{"formula": "Ni8N", "sg": "Fm-3m", "xc": "SOGGA", "net spin moment [μB per atom]": 0.3}